Computed values

[r²SCAN] ordered W0.25Mo0.75N (P-3m1), neutral N vacancy (next to 3 Mo and 3 W), 32-atom cell: DOS within ~0.4 eV of E_F = 0.387 states/eV per atom
[rev-vdW-DF2] HfSeTe (P-6m2), Ta-for-Hf substitution (next to 6 Se), 1 in 8: DOS within ~0.4 eV of E_F = 0.560 states/eV per atom